First-principles data

## ordered Ge0.5Si0.5C [P-4m2, No. 115]
PBE results
lattice constant a: 3.185 Å
lattice constant c: 4.498 Å

## ordered Hf0.5Ti0.5Si2 [P2/c, No. 13]
PBE results
lattice constant a: 6.087 Å
lattice constant b: 4.936 Å
lattice constant c: 6.087 Å

## TaMoS4 [P-6m2], Cl substituting for S (next to 3 Mo), 6.25% Cl
PBE+D3(BJ) results
lattice constant a: 3.228 Å
lattice constant c: 11.89 Å
mean distance from the doped site to its 3 nearest neighbours: 2.481 Å
change in volume per atom: -0.869 %

## rock-salt PbTe [Fm-3m]
PBEsol results
lattice constant a: 6.442 Å
density: 8.318 g/cm³
mean distance to the nearest neighbour: 3.221 Å
mean distance from Te to its 6 nearest neighbours: 3.221 Å
experiment: a = 6.46 Å (cubic, 298 K), density 8.16 g/cm³ (given as specific gravity)

## CuRu [R-3m, No. 166]
PBEsol results
lattice constant a: 2.610 Å
lattice constant c: 12.82 Å
density: 10.84 g/cm³
mean distance to the nearest neighbour: 2.610 Å
mean distance from Cu to its 12 nearest neighbours: 2.612 Å

## ordered Ge0.25Si0.75 [P2/m, No. 10]
PBE results
lattice constant a: 6.781 Å
lattice constant b: 3.921 Å
lattice constant c: 6.786 Å
density: 3.062 g/cm³
mean distance to the nearest neighbour: 2.381 Å
β of the conventional cell: 109.4 °

## D023 ZrAl3 [I4/mmm]
r²SCAN results
lattice constant a: 3.998 Å
lattice constant c: 17.22 Å
density: 4.155 g/cm³
mean distance to the nearest neighbour: 2.828 Å
shortest distance between two atoms: 2.827 Å
experiment: a = 4.014, c = 17.32 Å (tetragonal), density 4.098 g/cm³ (X-ray density)

## Pb3SeSnTe3 [P4/mmm, No. 123], Bi atom occupying a Se lattice site, 1 out of 4
r²SCAN results
lattice constant a: 4.543 Å
lattice constant c: 12.84 Å
mean distance from the doped site to its 6 nearest neighbours: 3.213 Å
change in volume per atom: 0.458 %

## ordered Ta0.75Nb0.25C [I4/mmm, No. 139]
r²SCAN results
lattice constant a: 4.467 Å
lattice constant c: 8.956 Å

## ordered Si0.875Ge0.125 [P-43m, No. 215], P atom occupying a Ge lattice site, 1 out of 4
r²SCAN results
lattice constant a: 5.454 Å
mean distance from the doped site to its 4 nearest neighbours: 2.343 Å
change in volume per atom: -1.162 %

## MnSe2 [Pa-3, No. 205]
PBEsol results
remark: not the ground state
lattice constant a: 5.795 Å

## 6H-CSi [P63mc, No. 186], In atom occupying a Si lattice site (site 1 of 3), 1 out of 24
PBEsol results
lattice constant a: 3.096 Å
lattice constant c: 15.27 Å
mean distance from the doped site to its 4 nearest neighbours: 2.117 Å
change in volume per atom: 1.994 %

## MgO [Fm-3m, No. 225], Au atom occupying a Mg lattice site, x_Au = 6.25%
PBEsol results
lattice constant a: 4.259 Å
mean distance from the doped site to its 6 nearest neighbours: 2.264 Å
change in volume per atom: 3.552 %

## O3Y2 [R-3c, No. 167]
PBEsol results
lattice constant a: 5.753 Å
lattice constant c: 14.95 Å
density: 5.252 g/cm³
mean distance to the nearest neighbour: 2.224 Å
mean distance from Y to its 6 nearest neighbours: 2.280 Å
experiment: O3Y2 (Ia-3): density 5.01 g/cm³ (298 K)

## ordered InSe0.5S0.5 [P-6m2, No. 187], Ge atom occupying an In lattice site (next to 1 In and 3 Se), 1 out of 16
PBE+D3(BJ) results
lattice constant a: 3.941 Å
lattice constant c: 16.45 Å
mean distance from the doped site to its 4 nearest neighbours: 2.595 Å
change in volume per atom: -0.469 %

## ordered Sc0.75In0.25N [C2/m, No. 12]
PBEsol results
lattice constant a: 20.95 Å
lattice constant b: 3.200 Å
lattice constant c: 5.539 Å
density: 5.494 g/cm³
mean distance to the nearest neighbour: 2.231 Å
β of the conventional cell: 95.39 °

## ordered W0.25Mo0.75STe [Pm, No. 6], Ta atom occupying a Mo lattice site (site 3 of 3), 1 out of 6
rev-vdW-DF2 results
lattice constant a: 5.801 Å
lattice constant b: 3.350 Å
lattice constant c: 13.54 Å
mean distance from the doped site to its 6 nearest neighbours: 2.611 Å
change in volume per atom: 0.584 %

## CdF6Sn [R-3, No. 148], Ga atom occupying a Cd lattice site, 1 out of 4
PBEsol results
lattice constant a: 5.329 Å
change in volume per atom: -2.038 %

## majindeite (Mg2Mo3O8), N atom occupying an O lattice site (next to 1 Mg and 3 Mo), 1 out of 16
PBEsol results
remark: doubtful: the cell's symmetry or starting geometry may have kept it from a lower structure
lattice constant a: 5.779 Å
lattice constant c: 10.29 Å
mean distance from the doped site to its 4 nearest neighbours: 2.011 Å
change in volume per atom: 0.848 %

## C3NTi4 [R-3m, No. 166]
PBE results
lattice constant a: 3.050 Å
lattice constant c: 29.85 Å

## In3Li [Pm-3m, No. 221], Ge atom occupying an In lattice site, 1 out of 24
r²SCAN results
lattice constant a: 4.495 Å
mean distance from the doped site to its 12 nearest neighbours: 3.121 Å
change in volume per atom: -1.076 %

## ordered Hf0.5Zr0.5S0.75Se1.25 [P3m1, No. 156], Cl atom occupying a Se lattice site (site 5 of 5), x_Cl = 20%
PBE+D3(BJ) results
lattice constant a: 3.646 Å
lattice constant c: 23.84 Å
mean distance from the doped site to its 3 nearest neighbours: 2.655 Å
change in volume per atom: -1.843 %

## wurtzite SeZn, ε_biaxial = +2%, strain plane (0001)
PBE results
lattice constant a: 4.131 Å
lattice constant c: 6.565 Å
experiment: unstrained SeZn (wurtzite, P63mc): a = 3.996 Å (298 K)

## CHfNTi [P4/mmm, No. 123], Nb atom occupying a Ti lattice site, 1 out of 8
PBE results
lattice constant a: 3.140 Å
lattice constant c: 4.510 Å
mean distance from the doped site to its 6 nearest neighbours: 2.257 Å
change in volume per atom: 0.506 %